Relaxed structures from a DFT study of an O vacancy near the interface of SiO2 on Si0.75Ge0.25(001) strained to Si

They can include metastable forms and reference structures, such as a clean host or a free molecule. Learned potentials proposed many of the starting structures, and made any amorphous part.

A reaction's end (Ge20H9NO68Si113), relaxed in r2SCAN:
211
Lattice="10.8886 0 0 0 10.8886 0 0.5327 0.1803 30.2467" pbc="T T T"
O 2.806 8.228 0.149
O 8.317 2.737 0.245
Si 4.414 4.132 0.643
Si 1.653 7.128 0.596
Si 3.928 9.349 0.631
Si 1.287 1.314 0.715
Si 7.247 1.59 0.77
Si 9.434 3.807 0.833
Si 7.45 7.412 0.759
Si 9.147 9.133 0.751
Si 2.812 5.439 1.84
Si 5.575 8.236 1.941
Si 2.824 0.072 1.978
Si 8.316 5.555 1.967
Si 0.094 8.23 1.972
Si 5.683 2.794 2.067
Si 8.29 10.878 2.1
Si 10.924 2.634 2.176
Si 4.207 1.437 3.336
Si 1.491 4.102 3.314
Si 4.194 6.809 3.257
Si 1.462 9.589 3.347
Si 6.993 4.187 3.404
Si 9.69 6.838 3.379
Si 6.843 9.585 3.41
Si 9.602 1.313 3.526
Si 2.863 2.798 4.715
Ge 5.521 5.484 4.746
Si 2.86 8.206 4.655
Si 8.286 8.221 4.714
Ge 5.5 0.056 4.796
Si 8.3 2.792 4.787
Ge 0.13 5.443 4.761
Ge 0.114 10.857 4.846
Ge 1.52 6.873 6.131
Ge 6.928 6.879 6.15
Si 4.139 9.538 6.144
Ge 1.504 1.436 6.157
Ge 6.915 1.45 6.184
Si 4.172 4.123 6.162
Si 9.649 4.099 6.184
Si 9.594 9.517 6.194
Si 2.847 5.492 7.549
Si 8.286 5.469 7.526
Si 5.526 8.234 7.533
Si 10.987 8.193 7.535
Si 2.829 10.914 7.536
Si 5.528 2.802 7.553
Si 10.997 2.765 7.565
Si 8.277 10.926 7.553
Si 4.162 1.43 8.876
Si 9.618 1.413 8.927
Si 1.486 4.116 8.903
Si 6.927 4.127 8.907
Si 9.629 6.836 8.885
Si 4.182 6.879 8.919
Si 1.458 9.557 8.892
Si 6.893 9.579 8.901
Si 8.27 8.204 10.225
Ge 5.505 0.076 10.273
Si 2.857 2.788 10.278
Si 8.27 2.785 10.303
Ge 10.967 5.446 10.282
Ge 5.546 5.482 10.298
Si 2.831 8.255 10.29
Ge 10.978 10.904 10.302
Si 9.568 9.522 11.645
Ge 1.511 1.421 11.69
Ge 6.859 1.464 11.726
Si 4.195 4.111 11.707
Si 9.609 4.111 11.719
Ge 1.488 6.834 11.671
Ge 6.945 6.876 11.705
Si 4.142 9.642 11.696
Si 11.004 2.766 13.047
Si 10.909 8.152 12.995
Si 5.536 8.304 12.992
Si 8.201 10.87 13.002
Si 2.885 5.48 13.072
Si 8.263 5.455 13.125
Si 2.854 0.104 13.169
Si 5.501 2.829 13.195
Si 9.566 1.356 14.266
Si 4.224 6.974 14.349
Si 1.396 9.499 14.282
Si 1.517 4.099 14.402
Si 6.845 9.586 14.449
Si 9.6 6.843 14.464
Si 6.888 4.185 14.579
Si 4.154 1.525 14.657
Si 10.876 10.798 15.551
Si 8.314 2.682 15.748
Si 2.745 8.213 15.679
Ge 11.057 5.478 15.766
Si 8.238 8.234 15.784
Ge 5.616 5.808 15.892
Si 2.974 3.136 16.035
Ge 5.567 10.976 15.965
O 1.054 0.893 16.326
Si 10.057 3.674 16.945
Si 1.944 6.463 17
Si 9.464 9.715 17.046
Si 3.947 9.609 17.101
Si 7.351 1.127 17.243
Si 4.009 4.815 17.278
Si 0.744 2.028 17.433
O 2.248 2.656 17.511
Ge 6.959 7.15 17.487
O 8.429 10.847 17.681
O 5.324 3.881 17.936
H 3.047 10.501 17.888
H 9.68 4.031 18.325
O 10.185 8.872 18.268
O 1.253 6.997 18.45
O 6.953 1.929 18.623
Si 5.362 8.531 18.577
O 11.128 1.273 18.775
Si 6.385 3.397 19.023
H 2.686 3.993 19.112
N 3.303 4.807 19.107
Si 10.767 7.587 19.082
O 7.609 4.456 19.242
O 9.651 6.396 19.165
H 2.748 5.621 19.367
Si 8.067 6.023 19.37
O 5.979 9.798 19.452
O 4.732 7.498 19.724
H 4.008 4.64 19.821
Si 10.872 1.228 20.36
O 5.591 3.283 20.439
O 11.146 8.111 20.572
O 9.291 1.134 20.741
O 4.718 0.812 20.919
O 7.794 6.397 20.949
Si 5.65 10.384 20.925
O 0.69 10.765 20.929
O 0.609 2.583 20.966
Si 4.551 7.663 21.334
Si 4.702 2.348 21.412
O 3.178 2.859 21.353
Si 10.96 9.391 21.536
O 7.032 10.806 21.627
O 1.585 4.92 21.683
O 3.039 7.191 21.678
O 4.855 9.208 21.729
Si 8.599 0.155 21.844
O 9.366 9.618 21.772
Si 1.71 3.294 21.895
O 5.541 6.696 22.159
Si 7.049 6.154 22.372
Si 2.342 6.042 22.581
O 7.024 4.585 22.806
O 5.315 2.524 22.896
O 0.797 9.126 22.948
O 8.803 0.817 23.297
O 3.504 5.221 23.347
O 1.419 2.823 23.403
O 7.706 6.997 23.591
O 1.377 6.691 23.689
Si 6.274 3.504 23.764
H 1.894 3.224 24.14
Si 0.675 8.072 24.162
O 10.032 7.745 24.471
O 7.301 2.564 24.576
Si 8.137 1.184 24.713
O 5.384 4.312 24.852
Si 3.974 5.092 24.883
Si 8.588 7.239 24.928
O 7.181 10.834 25.177
O 4.119 6.553 25.541
O 1.365 8.674 25.473
O 2.791 4.205 25.56
O 9.357 1.442 25.74
O 8.715 5.832 25.736
O 7.973 8.394 25.894
O 5.448 8.842 25.953
H 2.861 10.612 26.106
Si 6.89 9.574 26.165
O 0.776 2.725 26.393
Si 4.559 7.662 26.644
Si 2.152 9.451 26.653
Si 10.173 2.256 26.866
Si 2.055 3.591 26.866
O 9.358 3.625 27.195
Si 8.974 5.206 27.21
O 3.237 8.378 27.25
O 3.125 2.633 27.598
O 5.289 4.183 27.647
O 6.931 10.189 27.669
O 1.649 4.818 27.824
O 5.412 6.858 27.771
O 1.094 9.966 27.767
O 10.195 6.049 27.894
O 5.393 1.475 27.957
O 10.368 1.215 28.098
O 7.613 5.378 28.057
Si 4.585 2.842 28.256
Si 6.031 5.467 28.336
Si 6.157 0.258 28.725
Si 0.581 5.565 28.782
Si 11.042 10.793 28.795
O 9.929 9.787 29.418
O 1.368 6.776 29.507
O 5.086 10.236 29.532
H 7.701 7.36 29.569
O 7.218 0.961 29.711
O 4.447 3.134 29.842
O 10.901 4.492 29.838
O 5.776 5.385 29.939
H 2.348 2.467 30
O 1.002 0.376 30.08

A reaction's end (Ge20H9NO68Si113), relaxed in r2SCAN:
211
Lattice="10.8886 0 0 0 10.8886 0 0.5327 0.1803 30.2467" pbc="T T T"
O 8.306 2.738 0.246
O 2.794 8.226 0.154
Si 4.388 4.136 0.641
Si 1.639 7.128 0.597
Si 3.914 9.349 0.634
Si 1.268 1.307 0.712
Si 9.125 9.133 0.748
Si 7.231 1.593 0.765
Si 9.423 3.807 0.832
Si 7.432 7.409 0.758
Si 2.795 5.442 1.846
Si 5.561 8.234 1.943
Si 2.808 0.071 1.976
Si 8.301 5.554 1.962
Si 0.077 8.231 1.966
Si 5.664 2.795 2.06
Si 8.272 10.879 2.097
Si 10.914 2.635 2.175
Si 4.194 1.434 3.331
Si 1.479 4.1 3.317
Si 4.182 6.807 3.26
Si 1.448 9.585 3.343
Si 6.979 4.184 3.397
Si 9.676 6.836 3.373
Si 6.83 9.582 3.41
Si 9.591 1.31 3.522
Si 2.853 2.793 4.712
Ge 5.511 5.478 4.745
Si 2.847 8.205 4.654
Si 8.274 8.217 4.71
Ge 5.487 0.053 4.793
Si 8.288 2.789 4.781
Ge 0.115 5.442 4.757
Ge 0.103 10.852 4.842
Ge 1.505 6.871 6.126
Ge 6.92 6.873 6.147
Si 4.128 9.535 6.142
Ge 1.496 1.429 6.153
Ge 6.906 1.445 6.179
Si 4.166 4.112 6.159
Si 9.637 4.095 6.18
Si 9.587 9.509 6.189
Si 2.837 5.485 7.534
Si 8.277 5.463 7.525
Si 5.517 8.229 7.528
Si 10.978 8.189 7.536
Si 2.821 10.91 7.537
Si 8.27 10.918 7.543
Si 5.523 2.791 7.555
Si 10.988 2.76 7.557
Si 4.16 1.417 8.882
Si 9.611 1.403 8.914
Si 1.484 4.109 8.89
Si 6.922 4.119 8.908
Si 9.62 6.828 8.887
Si 4.168 6.868 8.903
Si 1.451 9.553 8.893
Si 6.89 9.572 8.892
Si 8.258 8.198 10.225
Si 2.854 2.788 10.271
Si 8.27 2.769 10.297
Ge 10.97 5.436 10.273
Ge 5.527 5.476 10.284
Si 2.826 8.241 10.28
Ge 5.508 10.945 10.277
Ge 10.97 10.904 10.3
Si 9.56 9.52 11.639
Ge 1.511 1.425 11.681
Ge 6.86 1.452 11.727
Si 4.19 4.107 11.707
Si 9.626 4.085 11.704
Ge 1.484 6.827 11.667
Ge 6.914 6.871 11.691
Si 4.151 9.604 11.691
Si 10.903 8.147 12.983
Si 5.523 8.276 13.037
Si 8.199 10.86 13.009
Si 2.87 0.092 13.122
Si 11.022 2.765 13.068
Si 8.245 5.428 13.054
Si 2.883 5.481 13.076
Si 5.497 2.82 13.19
Si 1.411 9.512 14.237
Si 9.577 1.341 14.268
Si 1.543 4.115 14.432
Si 9.539 6.822 14.39
Si 4.211 6.931 14.413
Si 6.917 4.173 14.546
Si 6.846 9.581 14.471
Si 4.152 1.488 14.627
Si 10.903 10.783 15.535
Si 8.314 2.661 15.742
Ge 10.94 5.458 15.701
Si 2.749 8.275 15.673
Si 8.228 8.187 15.772
Ge 5.679 5.779 15.91
Ge 5.581 0.106 15.986
Si 3.005 3.076 16.033
O 1.051 0.889 16.329
Si 10.045 3.656 16.943
Si 1.616 6.679 16.927
H 2.673 5.65 17.043
Si 9.499 9.648 16.996
Si 3.946 9.653 17.12
Si 7.417 1.093 17.268
Si 4.493 4.366 17.292
Si 0.751 2.032 17.436
O 2.243 2.675 17.489
Ge 6.939 7.174 17.528
O 8.452 10.761 17.581
O 5.66 3.291 17.757
H 3.035 10.555 17.88
H 9.695 4.061 18.313
O 10.131 8.886 18.305
O 1.167 7.08 18.459
Si 5.356 8.601 18.617
O 11.114 1.269 18.764
O 7.324 1.782 18.761
N 4.011 4.956 18.827
H 3.515 5.822 18.95
Si 6.608 3.205 19.066
Si 10.696 7.623 19.149
O 7.657 4.436 19.213
O 9.616 6.409 19.21
Si 8.037 6.013 19.392
H 3.667 4.27 19.488
O 5.981 9.873 19.474
O 4.697 7.628 19.772
Si 10.903 1.272 20.36
O 5.78 3.126 20.438
O 11.093 8.146 20.627
O 9.336 1.231 20.793
O 0.682 2.631 20.894
O 0.696 10.798 20.937
O 4.643 0.807 20.971
O 7.747 6.374 20.962
Si 5.655 10.438 20.962
O 3.261 3.014 21.172
Si 4.721 2.369 21.382
Si 4.552 7.723 21.384
O 1.602 4.998 21.625
Si 10.935 9.45 21.569
O 7.032 10.945 21.616
O 3.029 7.311 21.744
Si 1.795 3.376 21.78
O 4.942 9.243 21.806
O 9.342 9.7 21.784
Si 8.602 0.251 21.861
O 5.512 6.707 22.182
Si 7.011 6.151 22.392
Si 2.322 6.109 22.562
O 6.99 4.586 22.83
O 5.231 2.574 22.903
O 0.759 9.187 22.987
O 8.789 0.881 23.329
O 1.583 2.835 23.281
O 3.465 5.277 23.349
O 7.686 6.997 23.599
O 1.314 6.718 23.66
Si 6.211 3.521 23.78
H 2.012 3.261 24.031
Si 0.64 8.097 24.171
O 9.995 7.785 24.487
O 7.217 2.566 24.603
Si 8.085 1.206 24.736
O 5.337 4.352 24.863
Si 3.925 5.127 24.882
Si 8.56 7.251 24.937
O 7.146 10.831 25.168
O 2.747 4.219 25.54
O 1.346 8.66 25.491
O 4.058 6.577 25.567
O 8.707 5.845 25.745
O 9.286 1.462 25.786
O 7.928 8.392 25.908
O 5.408 8.854 25.962
H 2.823 10.623 26.1
Si 6.853 9.58 26.165
O 0.736 2.724 26.382
Si 4.519 7.681 26.661
Si 2.122 9.463 26.66
Si 2.015 3.598 26.843
Si 10.138 2.272 26.886
O 9.342 3.649 27.224
Si 8.951 5.227 27.224
O 3.21 8.408 27.28
O 3.092 2.651 27.583
O 5.261 4.193 27.65
O 6.901 10.206 27.665
O 1.605 4.825 27.801
O 5.377 6.872 27.782
O 1.061 9.985 27.769
O 10.161 6.073 27.923
O 5.354 1.484 27.965
O 10.347 1.236 28.121
O 7.58 5.397 28.056
Si 4.548 2.855 28.252
Si 6 5.48 28.338
Si 6.13 0.27 28.724
Si 0.56 5.571 28.782
Si 11.011 10.802 28.803
O 9.896 9.79 29.416
O 1.362 6.772 29.506
O 5.07 10.241 29.538
H 7.679 7.361 29.569
O 7.197 0.973 29.704
O 4.404 3.148 29.84
O 10.896 4.492 29.842
O 5.752 5.391 29.943
H 2.32 2.444 29.979
O 0.967 0.363 30.101

A reaction's end (Ge20H9NO68Si113), relaxed in r2SCAN:
211
Lattice="10.8886 0 0 0 10.8886 0 0.5327 0.1803 30.2467" pbc="T T T"
O 2.806 8.224 0.145
O 8.317 2.734 0.24
Si 4.413 4.128 0.638
Si 1.653 7.124 0.592
Si 3.928 9.345 0.627
Si 1.287 1.31 0.71
Si 9.147 9.13 0.746
Si 7.247 1.586 0.765
Si 9.434 3.803 0.828
Si 7.45 7.408 0.754
Si 2.812 5.436 1.835
Si 5.575 8.232 1.937
Si 2.824 0.068 1.973
Si 8.316 5.552 1.962
Si 0.094 8.226 1.967
Si 5.683 2.79 2.062
Si 8.29 10.874 2.095
Si 10.924 2.631 2.172
Si 4.207 1.433 3.332
Si 1.491 4.098 3.31
Si 4.194 6.805 3.252
Si 1.461 9.585 3.343
Si 6.993 4.183 3.399
Si 9.69 6.835 3.375
Si 6.843 9.581 3.405
Si 9.602 1.309 3.522
Si 2.863 2.794 4.711
Ge 5.521 5.48 4.742
Si 2.86 8.203 4.651
Si 8.285 8.218 4.709
Ge 5.5 0.052 4.791
Si 8.3 2.789 4.783
Ge 0.13 5.439 4.756
Ge 0.114 10.853 4.841
Ge 1.52 6.87 6.126
Ge 6.928 6.875 6.145
Si 4.139 9.534 6.139
Ge 1.504 1.432 6.152
Ge 6.915 1.446 6.179
Si 4.171 4.119 6.157
Si 9.648 4.095 6.18
Si 9.594 9.513 6.19
Si 5.528 2.798 7.548
Si 2.847 5.488 7.545
Si 8.285 5.465 7.521
Si 5.526 8.23 7.529
Si 10.987 8.189 7.53
Si 2.829 10.91 7.532
Si 8.277 10.922 7.549
Si 10.997 2.762 7.56
Si 4.162 1.426 8.871
Si 9.617 1.41 8.922
Si 1.486 4.112 8.898
Si 6.926 4.123 8.903
Si 9.628 6.832 8.88
Si 4.182 6.875 8.915
Si 1.458 9.553 8.888
Si 6.893 9.575 8.896
Si 8.269 8.2 10.221
Ge 5.505 0.072 10.268
Si 2.857 2.784 10.273
Si 8.27 2.782 10.299
Ge 10.967 5.442 10.277
Ge 5.545 5.478 10.293
Si 2.83 8.251 10.285
Ge 10.978 10.9 10.298
Si 9.567 9.518 11.641
Ge 1.511 1.418 11.685
Ge 6.859 1.46 11.721
Si 4.195 4.107 11.703
Si 9.609 4.107 11.715
Ge 1.487 6.83 11.667
Ge 6.945 6.872 11.7
Si 4.142 9.639 11.692
Si 11.004 2.762 13.043
Si 10.909 8.149 12.99
Si 5.535 8.3 12.988
Si 8.2 10.866 12.997
Si 2.884 5.476 13.067
Si 8.262 5.451 13.12
Si 2.854 0.101 13.164
Si 5.501 2.826 13.191
Si 9.565 1.352 14.261
Si 4.224 6.97 14.344
Si 1.396 9.496 14.278
Si 1.517 4.095 14.397
Si 6.845 9.583 14.445
Si 9.599 6.839 14.459
Si 6.887 4.181 14.575
Si 4.154 1.521 14.652
Si 10.875 10.795 15.546
Si 8.314 2.678 15.743
Si 2.744 8.21 15.675
Ge 11.057 5.474 15.762
Si 8.238 8.23 15.78
Ge 5.616 5.805 15.887
Si 2.973 3.132 16.031
Ge 5.567 10.972 15.961
O 1.053 0.891 16.32
Si 10.057 3.671 16.94
Si 1.944 6.459 16.995
Si 9.464 9.712 17.042
Si 3.947 9.606 17.096
Si 7.351 1.124 17.239
Si 4.009 4.811 17.274
Si 0.744 2.024 17.429
O 2.247 2.652 17.507
Ge 6.959 7.147 17.483
O 8.428 10.843 17.676
O 5.324 3.876 17.931
H 3.046 10.498 17.884
H 9.679 4.027 18.32
O 10.185 8.869 18.264
O 1.252 6.994 18.446
O 6.953 1.926 18.618
Si 5.361 8.528 18.573
O 11.128 1.268 18.771
Si 6.385 3.393 19.019
H 2.688 3.989 19.107
N 3.303 4.804 19.102
Si 10.766 7.584 19.077
O 7.609 4.452 19.237
O 9.65 6.392 19.161
H 2.748 5.617 19.363
Si 8.067 6.019 19.366
O 5.978 9.795 19.447
O 4.732 7.495 19.72
H 4.009 4.638 19.817
Si 10.872 1.224 20.355
O 5.59 3.279 20.434
O 11.146 8.107 20.567
O 9.291 1.13 20.736
O 4.718 0.808 20.914
O 7.793 6.394 20.945
Si 5.65 10.381 20.921
O 0.69 10.762 20.926
O 0.609 2.58 20.96
O 3.177 2.855 21.349
Si 4.551 7.659 21.33
Si 4.702 2.345 21.408
Si 10.959 9.387 21.532
O 7.032 10.803 21.623
O 1.586 4.917 21.677
O 3.04 7.187 21.674
O 4.855 9.205 21.724
Si 8.599 0.152 21.839
O 9.366 9.615 21.767
Si 1.71 3.291 21.89
O 5.541 6.692 22.155
Si 7.049 6.151 22.368
Si 2.342 6.039 22.577
O 7.024 4.582 22.802
O 5.315 2.521 22.891
O 0.796 9.121 22.944
O 8.804 0.813 23.292
O 3.505 5.217 23.343
O 1.417 2.82 23.398
O 7.707 6.993 23.586
O 1.378 6.687 23.685
Si 6.274 3.501 23.759
H 1.893 3.22 24.135
Si 0.675 8.068 24.158
O 10.033 7.74 24.468
O 7.301 2.561 24.571
Si 8.137 1.181 24.709
O 5.384 4.309 24.848
Si 3.974 5.088 24.878
Si 8.588 7.236 24.924
O 7.181 10.83 25.172
O 4.119 6.55 25.537
O 1.366 8.671 25.468
O 2.792 4.201 25.555
O 9.357 1.439 25.735
O 8.714 5.828 25.732
O 7.973 8.391 25.89
O 5.448 8.838 25.948
H 2.861 10.608 26.102
Si 6.89 9.57 26.16
O 0.776 2.721 26.388
Si 4.559 7.659 26.639
Si 2.152 9.447 26.649
Si 10.173 2.252 26.861
Si 2.055 3.588 26.861
O 9.358 3.622 27.19
Si 8.974 5.202 27.206
O 3.238 8.374 27.246
O 3.124 2.63 27.594
O 5.289 4.179 27.642
O 6.93 10.186 27.665
O 1.648 4.814 27.819
O 5.413 6.855 27.765
O 1.095 9.963 27.763
O 10.195 6.046 27.89
O 5.393 1.471 27.953
O 10.368 1.212 28.093
O 7.612 5.373 28.053
Si 4.585 2.838 28.251
Si 6.031 5.464 28.331
Si 6.157 0.254 28.721
Si 0.581 5.561 28.777
Si 11.042 10.79 28.791
O 9.929 9.783 29.414
O 1.368 6.772 29.503
O 5.086 10.232 29.527
H 7.701 7.357 29.564
O 7.218 0.958 29.706
O 4.447 3.13 29.838
O 10.902 4.488 29.833
O 5.775 5.382 29.935
H 2.348 2.463 29.996
O 1.002 0.372 30.076

A reaction's end (Ge20H9NO68Si113), relaxed in r2SCAN:
211
Lattice="10.8886 0 0 0 10.8886 0 0.5327 0.1803 30.2467" pbc="T T T"
O 2.832 8.192 0.149
O 8.344 2.704 0.242
Si 4.419 4.114 0.629
Si 1.675 7.096 0.593
Si 3.951 9.315 0.628
Si 1.297 1.275 0.705
Si 9.157 9.098 0.741
Si 7.265 1.562 0.756
Si 9.46 3.772 0.834
Si 7.468 7.372 0.753
Si 2.829 5.409 1.842
Si 5.597 8.197 1.938
Si 2.841 0.035 1.967
Si 5.698 2.765 2.045
Si 8.339 5.519 1.96
Si 0.111 8.197 1.96
Si 8.304 10.844 2.089
Si 0.062 2.599 2.175
Si 4.231 1.399 3.319
Si 1.518 4.064 3.313
Si 4.222 6.767 3.255
Si 1.486 9.546 3.338
Si 7.018 4.143 3.388
Si 9.716 6.8 3.37
Si 6.867 9.544 3.403
Si 9.628 1.268 3.515
Si 2.886 8.163 4.647
Si 2.893 2.755 4.706
Ge 5.554 5.436 4.735
Si 8.313 8.181 4.705
Si 8.326 2.748 4.772
Ge 0.156 5.404 4.753
Ge 0.14 10.811 4.837
Ge 5.523 10.905 4.783
Ge 1.538 1.387 6.143
Ge 1.552 6.826 6.125
Ge 6.962 6.83 6.137
Si 4.169 9.492 6.133
Ge 6.946 1.403 6.17
Si 9.679 4.05 6.171
Si 4.213 4.071 6.151
Si 9.626 9.469 6.189
Si 0.144 2.717 7.548
Si 5.563 2.744 7.549
Si 2.891 5.442 7.532
Si 8.32 5.419 7.514
Si 0.133 8.145 7.53
Si 5.559 8.183 7.517
Si 2.859 10.862 7.526
Si 8.307 10.881 7.541
Si 4.205 1.358 8.871
Si 9.653 1.367 8.91
Si 1.545 4.051 8.878
Si 6.963 4.077 8.894
Si 4.213 6.835 8.907
Si 9.674 6.772 8.876
Si 1.49 9.512 8.89
Si 6.932 9.52 8.883
Si 8.314 8.149 10.204
Si 2.895 2.711 10.266
Si 8.318 2.743 10.287
Ge 5.574 5.431 10.277
Ge 11.048 5.389 10.254
Si 2.866 8.211 10.287
Ge 5.537 10.877 10.272
Ge 11.004 10.858 10.298
Si 9.608 9.457 11.638
Ge 1.546 1.354 11.697
Ge 6.909 1.391 11.681
Si 4.224 4.051 11.677
Si 9.702 4.056 11.682
Ge 1.537 6.786 11.672
Ge 6.973 6.835 11.669
Si 4.169 9.571 11.726
Si 8.369 5.446 13.02
Si 10.962 8.104 13.006
Si 5.557 8.208 13.018
Si 8.232 10.8 12.977
Si 11.057 2.706 13.066
Si 5.548 2.755 13.121
Si 2.933 5.42 13.063
Si 2.859 10.917 13.201
Si 9.656 1.213 14.245
Si 1.559 4.083 14.423
Si 7.066 4.076 14.366
Si 4.353 6.779 14.4
Si 1.459 9.359 14.378
Si 6.856 9.543 14.428
Si 9.602 6.84 14.462
Si 4.161 1.52 14.606
Si 8.379 2.599 15.614
Si 10.926 10.696 15.644
Si 2.864 8.019 15.741
Ge 10.983 5.401 15.763
Ge 5.908 5.558 15.8
Si 8.257 8.261 15.816
Ge 5.513 10.923 15.889
Si 3.064 3.172 16.039
O 1.107 0.875 16.295
Si 10.031 3.578 16.938
Si 7.211 1.221 17.087
Si 1.578 6.609 17.132
Si 3.943 9.561 17.103
Si 9.342 9.829 17.152
Si 4.212 4.934 17.27
Si 0.804 1.999 17.415
O 2.286 2.679 17.472
H 4.306 6.466 17.46
Ge 6.943 7.147 17.469
O 8.3 0.12 17.637
H 2.975 10.457 17.796
N 2.496 5.37 18.128
O 6.664 2.143 18.318
H 9.589 3.958 18.294
O 0.92 7.525 18.304
H 1.941 4.547 18.363
O 4.958 4.212 18.547
Si 5.342 8.518 18.603
O 9.743 9.089 18.571
O 11.196 1.212 18.745
H 2.766 5.82 19.007
Si 6.283 3.493 19.124
O 7.564 4.495 19.192
O 9.587 6.461 19.233
Si 10.504 7.807 19.205
Si 7.999 6.06 19.392
O 5.928 9.824 19.453
O 4.758 7.518 19.794
Si 10.935 1.273 20.335
O 5.893 3.069 20.621
O 9.351 1.23 20.718
O 11.03 8.202 20.682
O 0.709 2.654 20.829
Si 5.655 10.408 20.942
O 4.648 0.781 21.024
O 7.723 6.37 20.982
O 0.723 10.834 20.99
O 3.291 2.991 21.234
Si 4.583 7.685 21.4
Si 4.741 2.336 21.472
O 7.058 10.92 21.53
O 1.638 5.004 21.558
Si 10.951 9.502 21.646
O 3.043 7.304 21.732
Si 8.6 0.313 21.839
Si 1.808 3.38 21.757
O 4.973 9.206 21.805
O 9.378 9.786 21.917
O 5.508 6.668 22.238
Si 7.016 6.122 22.424
Si 2.325 6.1 22.54
O 7.001 4.558 22.872
O 5.22 2.532 23.01
O 0.819 9.202 23.032
O 8.7 1.052 23.263
O 1.498 2.882 23.258
O 3.447 5.261 23.345
O 1.298 6.697 23.623
O 7.705 6.977 23.613
Si 6.207 3.518 23.842
H 1.956 3.268 24.013
Si 0.664 8.076 24.181
O 10.011 7.792 24.475
Si 8.079 1.236 24.735
O 7.189 2.589 24.727
O 5.336 4.4 24.884
Si 3.908 5.139 24.88
Si 8.589 7.237 24.942
O 7.194 10.809 25.132
O 2.746 4.207 25.533
O 1.376 8.579 25.522
O 4.02 6.595 25.557
O 9.321 1.444 25.749
O 8.755 5.831 25.745
O 7.959 8.376 25.915
O 5.441 8.838 25.935
Si 6.884 9.569 26.143
H 2.81 10.598 26.053
O 0.761 2.692 26.378
Si 4.543 7.678 26.647
Si 2.144 9.439 26.657
Si 2.034 3.573 26.839
Si 10.159 2.243 26.87
O 9.366 3.622 27.213
Si 8.979 5.201 27.221
O 3.261 8.428 27.296
O 3.117 2.627 27.57
O 5.287 4.164 27.642
O 6.926 10.2 27.64
O 5.404 6.844 27.747
O 1.628 4.795 27.802
O 1.086 9.968 27.763
O 10.184 6.042 27.936
O 5.372 1.457 27.965
O 7.603 5.371 28.042
O 10.352 1.201 28.102
Si 4.57 2.831 28.245
Si 6.022 5.456 28.319
Si 6.159 0.246 28.716
Si 0.588 5.541 28.786
Si 11.027 10.778 28.794
O 9.921 9.757 29.409
O 1.396 6.743 29.503
O 5.114 10.205 29.534
H 7.717 7.322 29.564
O 7.232 0.949 29.69
O 4.426 3.128 29.832
O 10.935 4.459 29.848
O 5.77 5.375 29.925
H 2.356 2.41 29.974
O 0.978 0.347 30.092
